Sr2SiCO6 (R32, No. 155), (0001)-plane biaxial strain: +3%, cell clamped out of plane by PBE (remark: without LO-TO splitting) => top optical phonon 1320 cm⁻¹
AgLiH2 (R-3m, No. 166) by PBEsol => hole mass (harmonic mean over directions) 0.121 m_e, shear modulus (Hill average) 19.63 GPa, Young's modulus (Hill average) 50.63 GPa, elastic constant C11 71.93 GPa, elastic constant C12 24.40 GPa
bcc tantalum metal, under 2 GPa by MACE-MPA-0 (machine-learned potential) => shear modulus (Hill average) 36.93 GPa, Young's modulus (Hill average) 104.9 GPa, elastic constant C11 260.0 GPa, elastic constant C12 197.3 GPa, elastic constant C44 41.19 GPa, Poisson's ratio (Hill average) 0.420 [experiment: Ta (Im-3m) at ambient pressure: C11 = 260.9 GPa (single crystal, 298 K); Ta (bcc, Im-3m) at ambient pressure: shear modulus = 69.2 GPa (polycrystal, 298 K), C44 = 82 GPa (300 K, adiabatic), Poisson's ratio = 0.34 (298 K); Ta (body-centered cubic, Im-3m) at ambient pressure: Young's modulus = 186 GPa (298 K); Ta (cubic, Im-3m) at ambient pressure: C12 = 154.46 GPa (single crystal, 298 K)]
In2CO (P4/mmm, No. 123), (001)-plane biaxial strain: +1% by PBE => density of states within about 0.2 eV of the Fermi level 0.159 states/eV per atom, mean Fermi velocity 7.663 10⁵ m/s, energy relative to the unstrained cell 1.620 meV/atom, mean in-plane stress, positive in tension 2.102 GPa